DFT results

| Crystal | Space group | Case | Method | Remark | Result |
|---|---|---|---|---|---|
| MoN2W | P6_3/mmc | - | DFT (LDA) | - | DOS within ~0.2 eV of EF 0.337 states/eV per atom |
| NiSi2Ti | - | (100) film, ≈8-Å-thick layer with the outermost Ti substituted by Nb, indices in the ordered crystal's lattice basis | DFT-r2SCAN | - | DOS within ~0.2 eV of EF 0.480 states/eV per atom |
| CuPt | - | (11-20) film, parent-cubic {110} orientation, thickness of about 10 Å, with replacement of the outermost copper by silver | DFT-PBE | - | DOS within ~0.2 eV of EF 0.623 states/eV per atom |
| RbMnTe2 | I-4m2 | (100) surface, 8.6 Å film | DFT-PBEsol | - | DOS within ~0.2 eV of EF 0.358 states/eV per atom; highest spin magnetic moment among all atomic sites 3.812 μ_B |
| Bi2Ca | - | (001) film, roughly 9 Å in thickness, outermost Ca sites occupied by Ba | vdW-DF-cx | doubtful | DOS within ~0.2 eV of EF 0.447 states/eV per atom |
| Ga2NbSc | P4/mmm | (110) surface, film thickness 4.1 Å | PW91 | - | DOS within ~0.2 eV of EF 0.818 states/eV per atom |
| AgInSe2 | P4/nmm | - | DFT-PBEsol | - | DOS within ~0.2 eV of EF 0.287 states/eV per atom |
| Co3Cu2 | C2/m | (001) surface, film thickness 3.9 Å | DFT-PBE | - | DOS within ~0.2 eV of EF 1.138 states/eV per atom; DOS spin polarization near EF -70.83 %; highest spin magnetic moment among all atomic sites 1.734 μ_B |
| MoNbS4 | C2/m | sheet, 2L | PBE+D3(BJ) | - | DOS within ~0.2 eV of EF 0.515 states/eV per atom |
| omega-Zr | P6/mmm | (0001) surface, film thickness 14.5 Å | PBEsol+SOC | - | DOS within ~0.2 eV of EF 1.240 states/eV per atom |
| Cu3Sn | Pmmn | (100) surface, film thickness 8.7 Å | DFT-PBE | - | DOS within ~0.2 eV of EF 0.313 states/eV per atom |
| CuSnZn | Fmmm | (110) surface, film thickness 4.5 Å | DFT-PBE | - | DOS within ~0.2 eV of EF 0.573 states/eV per atom |